First-principles data

amorphous InGaZnO4 of low density (5.53 g/cm³), Zn atom (neighbours O at 1.93, 1.94, 1.94 and 2.05 Å; nearest metal Zn at 3.06 Å), defect-free, quenched sample 5
functional: DFT-r2SCAN
remark: not checked against measurements; a learned potential made the glass
initial-state Zn 1s binding-energy shift (relative to its element's mean in the defect-free film): -0.21 eV